- ZnGa2GeN4 (space group I-42m): DFT-r2SCAN bulk modulus B 192 GPa